Simulation summary

BaPdSn (P4/nmm) by r²SCAN -> net magnetization 0.00 μB per atom